Computed values

HfCuGeAs [P4/nmm, no. 129] by DFT-r2SCAN => crystallographic density D_x 9.89 g/cm3, decomposition energy (negative if stable) 19 meV per atom, cohesive energy 4.81 eV per atom, DOS at the Fermi level 0.13 per eV per atom
germanium diiodide [Pnma, no. 62] by r2SCAN+D4 => crystallographic density D_x 4.75 g/cm3, decomposition energy (negative if stable) 39 meV per atom
LuCuS2 [P3m1, no. 156] by DFT-r2SCAN => crystallographic density D_x 6.48 g/cm3, decomposition energy (negative if stable) -19 meV per atom, cohesive energy 5.09 eV per atom
BiSF [P4/nmm, no. 129] by r2SCAN+rVV10 => crystallographic density D_x 8.12 g/cm3, decomposition energy (negative if stable) 14 meV per atom, cohesive energy 3.59 eV per atom
chalcopyrite CdSiAs2 [I-42d] by DFT-r2SCAN => crystallographic density D_x 5.04 g/cm3; vs experiment: density = 5.12 g/cm³ (chalcopyrite, X-ray density, X-ray diffraction)
Cd2BeSi2O7 [P-421m, no. 113] by DFT-r2SCAN => crystallographic density D_x 4.99 g/cm3, decomposition energy (negative if stable) 24 meV per atom, cohesive energy 5.37 eV per atom
gallium monoiodide [Cmcm, no. 63] by r2SCAN+rVV10 => crystallographic density D_x 5.20 g/cm3, decomposition energy (negative if stable) 77 meV per atom, cohesive energy 2.54 eV per atom
Ba2PbZrO6 [R-3, no. 148] by DFT-r2SCAN => crystallographic density D_x 7.29 g/cm3, decomposition energy (negative if stable) -5 meV per atom, cohesive energy 5.73 eV per atom
K2ZnSiSe4 [I-42m] by DFT-r2SCAN => crystallographic density D_x 3.90 g/cm3, decomposition energy (negative if stable) 19 meV per atom, cohesive energy 3.29 eV per atom
Mo3Pt [P21/m, no. 11] by DFT-r2SCAN => crystallographic density D_x 12.98 g/cm3, decomposition energy (negative if stable) 41 meV per atom, cohesive energy 5.78 eV per atom, DOS at the Fermi level 0.59 per eV per atom
NaTl2PO4 [P21/m, no. 11] by DFT-r2SCAN => crystallographic density D_x 6.67 g/cm3, decomposition energy (negative if stable) 17 meV per atom, cohesive energy 4.39 eV per atom
Li3Ni4BeAl6 [R-3m, no. 166] by DFT-r2SCAN => crystallographic density D_x 4.25 g/cm3, cohesive energy 3.92 eV per atom, DOS at the Fermi level 0.286 per eV per atom